Simulation summary

formula	symmetry	method	remark	highest phonon wavenumber at q = 0 (without LO–TO splitting) [cm-1]
orthorhombic ZrTa7Si8	Pmmm, #47	PET-MAD-S 1.6 (machine-learned potential)	without LO-TO splitting	428